Calculated properties

cubic YCu₃Cr₄O₁₂ [#204]
functional: HSE06
computed bandgap: 1.45 eV